Formula	System	Functional	Result
Mg-Ge co-doped h-BN-like AlN (12.5% Mg, 12.5% Ge of cation sites), constrained to be planar	cell and ions relaxed to zero stress, single Al36Mg6Ge6N48 SQS cell	r²SCAN+rVV10	V per cation 20.06 Å^3; ratio of the c to the a lattice parameter 1.266
polar orthorhombic (Pca21) Hf0.5Zr0.5O2 with N on 3.12% of the anion sites and compensating vacancies on 1.56% of the O sites	(111) film at +2% biaxial strain, one quasi-random Hf16Zr16O61N2 cell, lowest unconstrained path found for polarization reversal in 32 formula units	r²SCAN+rVV10	volume per cation site at the transition state 34.21 Å^3; theoretical energy gap (at the transition state) 3.87 eV
wurtzite-structure ZnO with 12.5% cation-site occupancy by scandium and 6.25% charge-compensating metal-site vacancies	zero stress, single Zn39Sc6O48 SQS, lowest-energy unconstrained switching path found, 48 f.u. reversed	r²SCAN+rVV10	volume per cation site at the transition state 23.08 Å^3; saddle-point c/a ratio 1.384; theoretical energy gap (at the transition state) 1.91 eV
Mg/Ge co-substituted wurtzite GaN with cation-site fractions of 16.7% Mg and 16.7% Ge	zero stress, single Ga32Mg8Ge8N48 SQS, lowest-energy unconstrained switching path found, 48 f.u. reversed	r²SCAN+rVV10	volume per cation site at the transition state 23.44 Å^3; saddle-point c/a ratio 1.633; theoretical energy gap (at the transition state) 1.63 eV